First-principles data

crystal  symmetry  system  method  remark  atomic volume [Å3/atom]
Sn5Pb2Si3  Imm2  +1% biaxial strain in the (001) plane  MACE-MPA-0 (machine-learned potential)  doubtful: it relaxed to a cell whose proportions differ from the given one's by over 8%  31.7